hexagonal CoRu3 in P-6m2 (double counting: fixed, bands: pbesol, kelvin: 600) was studied in PBEsol+DMFT at 600 K with a fixed double counting, where its magnetic-ion PDOS normalized to the total DOS at the poorer DMFT gap edge (0 when the gap is absent or determined by a wide band) equals 0.00 %.

Within r²SCAN, trigonal Li4InO2 in P-3m1 is found to have a calculated density of 3.89 g/cc, an E_hull (compound itself excluded from the hull) of 12 meV atom⁻¹, a cohesive energy per atom of 3.74 eV per atom and a DOS at the Fermi level of 0.06 per eV per atom.

monoclinic Cu2CrO5 in C2/c was studied in HSE, where its average altermagnetic splitting ⟨ΔE⟩ from HSE06 equals 0.062 eV.

orthorhombic Zr3RuO in Cmcm was studied in PBEsol+DMFT at 600 K with a fixed double counting, paramagnetic, where its DMFT spectral gap in the paramagnetic state equals 0.0 eV, its DMFT quasiparticle mass enhancement m*/mb equals 1.03, its linear specific-heat coefficient γ (DMFT, per f.u.) equals 6.2 mJ/(mol K²), its instantaneous on-site magnetic moment m_inst (DMFT) equals 1.5 μ_B and its long-time local moment from DMFT equals 0.06 μ_B.

monoclinic Cu4MgO3 in P2 was studied in r²SCAN, where its total magnetic moment per atom equals 0.00 μB/atom.

Within r²SCAN, orthorhombic BaFeTe3 in Amm2 (remark: the magnetic order is undecided) is found to have a total magnetic moment per atom of 0.00 μB/atom.

Within r²SCAN, rhombohedral K4HgCdAsP in R3m is found to have a shear modulus G of 9 GPa and a Young's modulus of elasticity of 23 GPa.

Within r²SCAN, BaCu2O4 in P4/mnc (no spin) is found to have a calculated density of 4.94 g/cc and a cohesive energy per atom of 4.42 eV per atom.

Within a photovoltaic cell's simulation (drift-diffusion, with HSE06's gap and AMSET on r²SCAN's bands), orthorhombic Ba4BiSbTe in I212121 (light: sun, lifetime: 1, gap: HSE06, bands: semilocal) is found to have a power conversion efficiency (PCE) under sunlight of 14.1 %, a Voc (solar illumination) of 0.57 V, a short-circuit current per unit incident power under solar illumination of 339 mA/W and a fill factor under solar illumination of 73 %.

orthorhombic Cd4BeO5 in Pca21 was studied in r²SCAN, where its volume per atom equals 11.9 Å³/atom.

Within r²SCAN+rVV10, Sn2TaO6 in P21/c is found to have an E_form of -2.37 eV per atom.

Ca3ScAlSb4 in C2/m was studied in r²SCAN, where its computed Eg^dir equals 0.47 eV.

Zn3TiO5 in Pmn21 was studied in r²SCAN, where its volume per atom equals 11.1 Å³/atom.

Within HSE, tetragonal Li3Mn4CuP4 in P-42m is found to have a computed Eg^dir of 1.19 eV.

YZnGaO4 in P1 was studied in r²SCAN, where its computed bandgap energy equals 2.91 eV.

Within r²SCAN+U+rVV10, CrWF7 in P42/mmc is found to have a calculated density of 4.15 g/cc and an E_hull (compound itself excluded from the hull) of 123 meV atom⁻¹.